Calculated properties

Bi2CsMg4Sb in #123, neutral native bismuth interstitial, supercell size: 32 atoms by hybrid DFT (HSE06) (remark: doubtful) => M_tot per cell 0.000 μB, maximum local spin moment 0.000 μB
S8TiVZr2 in #164, substitutional selenium on the sulfur site (site 1 of 4), 1 in every 24 substituted by rev-vdW-DF2 => M_tot per cell 3.059 μB, maximum local spin moment 1.111 μB
Cs2SiH6 in Fm-3m, neutral Cs vacancy, 36-atom cell by DFT (r2SCAN) => M_tot per cell 1 μB, maximum local spin moment 0.033 μB
K2AcLaS4 in P2/m, Ba substituting for La, 1 in 4 by r²SCAN+rVV10 (remark: doubtful: the moment doesn't fit the electron count, so bands are partly filled on this k-mesh) => M_tot per cell 0.734 μB, maximum local spin moment 0.096 μB
β-C2NiO4, substitutional copper on the nickel site, 1 in every 4 substituted by DFT (r2SCAN) (remark: not the ground state; doubtful: two programs disagree under PBEsol) => M_tot per cell 5 μB
matlockite-type BaFI in #129, substitutional sulfur on the iodine site, S doping level: 12.5% by DFT (r2SCAN) => M_tot per cell 1 μB, maximum local spin moment 0.521 μB
Ba2LiN4Re in #11, substitutional tungsten on the rhenium site, W doping level: 25% by mBJ => M_tot per cell 1 μB, maximum local spin moment 0.512 μB
BrCa2N in #166, neutral calcium vacancy, supercell size: 28 atoms by DFT (r2SCAN) => M_tot per cell 2.001 μB
alpha-PbO2-type O2Sn in #60, substitutional lithium on the tin site, 1 in every 16 substituted by HLE16 => M_tot per cell 3 μB, maximum local spin moment 0.801 μB
SSe2TeZn4 in #160, substitutional arsenic on the sulfur site, 1 in every 4 substituted by MS0 (remark: doubtful) => M_tot per cell 0.482 μB, maximum local spin moment 0.047 μB
Fr2H4Mg in #139, neutral native hydrogen interstitial, supercell size: 35 atoms by DFT-PBEsol => M_tot per cell 1 μB
AsIn7P6 in #1, neutral indium vacancy (site 1 of 7), supercell size: 28 atoms by TM (remark: doubtful) => M_tot per cell 0.331 μB, maximum local spin moment 0.047 μB
TiIrCoGe in I-4m2, neutral Ti-on-Ge antisite, 32-atom cell by vdW-DF-C09 (remark: doubtful: the moment doesn't fit the electron count, so bands are partly filled on this k-mesh) => M_tot per cell 0.813 μB, maximum local spin moment 0.235 μB
Br3InTl in #146, substitutional cadmium on the indium site (site 2 of 2), 1 in every 6 substituted by DD-r²SCANH (remark: doubtful) => M_tot per cell 0.500 μB, maximum local spin moment 0.192 μB
F6MgTi in #225, substitutional bismuth on the magnesium site, 1 in every 4 substituted by r²SCAN+D3(BJ) => M_tot per cell 1 μB, maximum local spin moment 0.268 μB
BCa3O3P in #194, substitutional nickel on the boron site, 1 in every 6 substituted by AM05 (remark: doubtful: the moment doesn't fit the electron count, so bands are partly filled on this k-mesh) => M_tot per cell 2.84 μB, maximum local spin moment 1.394 μB